DFT results

| compound | case | method | remark | length of the Si–O bond [Å] | length of the Si–C bond [Å] | silicon–oxygen bond distance to the adsorbate [Å] |
|---|---|---|---|---|---|---|
| α-cristobalite SiO2(101) with 2.4 OSiMe3 and 2.4 OH per nm² | surface Si atom (bonded to O and 2 C, and to O of the adsorbate; 1.4 Å below the adsorbate-free surface's top heavy atom) beside reacted CF3COOH (turned into C3H4F3O2 (with CH3 from the slab, on Si)), coverage 0.61 per nm² | r²SCAN+rVV10 | one of several forms of this termination; other products may be lower | 1.65 | 1.85 | 1.66 |